Computed values

Crystal	Symmetry	Method	Calculated energy band gap [eV]	measured
Na2Hg2O2(O2)	P-1	GW (G0W0@r2SCAN)	1.88	-
AlPO4	P-4m2	DFT-r2SCAN	5.98	AlPO4 (phase not stated): optical gap 8.1 eV